Computed values

| Crystal | System | Method | Remark | Ionization potential [eV] |
|---|---|---|---|---|
| CdTiCl6 | sheet | PBEsol | - | 7.8 |
| InI (indium(I) iodide) | sheet, +1.6% biaxial strain in its plane | PBEsol | - | 4.8 |
| HfS3 | sheet, +1.6% biaxial strain in its plane | r2SCAN | - | 6.3 |
| CrS$_2$ (chromium disulfide) | sheet | HSEsol | - | 6.4 |
| Ga4SeS5 | sheet, on the lattice of Sc4SeS5 | r2SCAN+D3(BJ) | doubtful | 6.3 |
| Ga4TeSeS2 | freestanding sheet, +1% biaxial strain in its plane | r2SCAN | doubtful | 6.0 |
| WSSe | sheet, +3.2% biaxial strain in its plane | PBEsol+SOC | doubtful | 5.0 |
| W$_2$Se$_3$Te | sheet, +2% biaxial strain in its plane | HSE06 | doubtful | 5.6 |
| ZrHfSeS$_3$O$_2$ | sheet, +1% biaxial strain in its plane | LDA | doubtful | 5.4 |
| Sn$_2$GeCdO$_4$ | sheet, on the lattice of Sn2GeZnO4 | HSE06@PBE | doubtful | 5.0 |
| Hf2TiSnS8 | sheet, +1% uniaxial strain in its plane, at right angles to a shortest lattice vector | PBEsol | - | 6.3 |
| AgCl | sheet | r2SCAN+D3(BJ) | - | 7.1 |
| HfS2 | sheet | PBEsol | - | 6.3 |
| HfSSe | sheet | PBEsol | - | 5.7 |
| WMoSe4 | sheet, -1.2% biaxial strain in its plane | HSE06@PBE | doubtful: the step to a band edge, which was taken from another method's bands, may not hold here | 5.3 |
| PbSe | sheet | HSE06+D3(BJ) | doubtful | 6.9 |